formula  symmetry  system  method  remark  result
PtCu16Si7O24  Pm, monoclinic  -  B3LYP  -  calculated lowest direct bandgap 0.87 eV; density 4.36 g/cc; signed distance to the hull of all other phases (positive above) 168 meV atom⁻¹
Ga4SnO8  C2/m  -  HSE06  -  net magnetic moment μ 0.00 μB/atom
NiPtSi  Pnma  (210) surface, slab: large  r2SCAN  -  r2SCAN-calculated hydrogen adsorption energy ΔE_H -0.50 eV; ΔE_CO* (r2SCAN) -1.61 eV; E_ads(H) − E_ads(CO) (r²SCAN) 1.11 eV
LaAgTa2O7  P4122  -  HSE06  -  calculated lowest direct bandgap 3.21 eV
Ga2Os  Fddd, orthorhombic  -  HSE06  -  E_form -0.29 eV atom⁻¹
Rh4CoFe3  P4/mmm, tetragonal  -  r2SCAN  -  average volume per atom 13.3 Å³ per atom
Hf4CaO9  I-4, tetragonal  -  HSE06  -  calculated lowest direct bandgap 6.07 eV
Co2ZnGa4Ge  P-1  (-111) surface  r2SCAN  on the CoGaGe side of (−111), next to Co  dissociation barrier of adsorbed H2 (r2SCAN) 0.06 eV; EFS(H2 dissociation, adjacent fragments, r²SCAN) -0.77 eV
ordered K0.5Na0.5AlTeS  P4212, tetragonal  (110)-oriented surface  band alignment in G0W0 (on r2SCAN's bands)  the crystal distorts in a learned potential  G0W0 ionization potential 4.78 eV; EA (G0W0) 1.01 eV; CBM energy above the H⁺/H₂ redox level at pH 7 (G₀W₀) 3.01 eV; depth of the G₀W₀ valence band maximum below the water oxidation level at pH 7 -0.47 eV; G₀W₀ minimum band-edge margin for overall water splitting at neutral pH on the lowest-energy surface -0.47 eV
CuNi2Co3Te2  P3m1, trigonal  -  r2SCAN  the magnetic order is undecided  site magnetic moment (max.) 2.15 Bohr magnetons; spontaneous magnetization 0.64 T; magnitude of the spin polarisation P at the Fermi energy 24 %; energy of the lowest non-ferromagnetic order relative to the ferromagnetic state 0.0 meV per magnetic atom
ScSiSb  P4/nmm, tetragonal  (113)-oriented surface  r2SCAN  -  workfunction 4.58 eV
GaMnSbO6  P42nm, tetragonal  -  r2SCAN+U  -  net magnetic moment μ 0.33 μB/atom
Fe5Pd7  C2/m  -  r2SCAN  -  calculated E_gap 0.00 eV
Mg2Pt2Sc2O9  P-3c1  -  HSE06  -  E_form -2.16 eV atom⁻¹
Bi6PdY12Se5  C2/m, monoclinic  -  r2SCAN  -  E_form -1.44 eV atom⁻¹
Nb2CoOsSn2  I-42d  (103) surface  r2SCAN  -  workfunction 4.24 eV